{"compound": "Mo4SSe4Te3", "space_group": "Cm, No. 8", "system": "neutral molybdenum-on-tellurium antisite defect (site 1 of 3), supercell size: 24 atoms, reference: pure elements", "method": "DFT-LDA", "remark": "doubtful: it includes the strain energy of another functional's geometry", "E_form [eV]": 4.50}
{"compound": "Ga8TeSe5S2", "space_group": "P3m1, No. 156", "system": "neutral sulfur-on-gallium antisite defect (site 7 of 8), supercell size: 48 atoms, reference: pure elements", "method": "r2SCAN+rVV10", "remark": "doubtful: it includes the strain energy of another functional's geometry", "E_form [eV]": 2.60}
{"compound": "Zn2HgPbTe4", "space_group": "Pmm2, No. 25", "system": "neutral tellurium vacancy (next to 1 Hg, 1 Pb and 2 Zn), supercell size: 32 atoms, reference: pure elements", "method": "DFT-LDA", "remark": "doubtful: it includes the strain energy of another functional's geometry", "E_form [eV]": 1.64}
{"compound": "Ba2Cu2SSe2", "space_group": "C2/m", "system": "neutral S-on-Se antisite, 28-atom cell, from the pure elements", "method": "HSE06 hybrid DFT", "E_form [eV]": 0.07}
{"compound": "Al4Ga3As7", "space_group": "R3, No. 146", "system": "neutral arsenic vacancy (site 3 of 3), supercell size: 28 atoms, reference: pure elements", "method": "AM05", "remark": "doubtful: it includes the strain energy of another functional's geometry", "E_form [eV]": 3.97}
{"compound": "HgCd2Se2Te", "space_group": "Cm, No. 8", "system": "neutral tellurium vacancy, supercell size: 36 atoms, reference: pure elements", "method": "HSE06 hybrid DFT", "E_form [eV]": 1.99}
{"compound": "MoVS3Se", "space_group": "Pmm2", "system": "neutral Cu interstitial, 24-atom cell, from the pure elements", "method": "DFT-LDA", "remark": "doubtful: it includes the strain energy of another functional's geometry", "E_form [eV]": -0.69}
{"compound": "AlPd4Ca2Ge3", "space_group": "P-4m2, No. 115", "system": "neutral interstitial palladium, supercell size: 30 atoms, reference: pure elements", "method": "rev-vdW-DF2", "remark": "doubtful: it includes the strain energy of another functional's geometry", "E_form [eV]": 1.09}
{"compound": "V2NbC2", "space_group": "R-3m, No. 166", "system": "neutral vanadium vacancy, supercell size: 35 atoms, reference: pure elements", "method": "MACE-MPA-0 (machine-learned potential)", "E_form [eV]": 3.63}
{"compound": "Pd2CuSn", "space_group": "P4/mmm", "system": "neutral Cu-on-Sn antisite, 32-atom cell, from the pure elements", "method": "rMS-RPBEl", "remark": "doubtful: it includes the strain energy of another functional's geometry", "E_form [eV]": 0.67}
{"compound": "Ni5GaSe8", "space_group": "I-4m2", "system": "neutral Ni interstitial, 28-atom cell, from the pure elements", "method": "r2SCAN meta-GGA", "E_form [eV]": 0.59}
{"compound": "ordered In0.4Ga0.6P", "space_group": "C2, No. 5", "system": "neutral interstitial phosphorus, supercell size: 30 atoms, reference: pure elements", "method": "MACE-MPA-0+D3(BJ) (machine-learned potential)", "E_form [eV]": 2.40}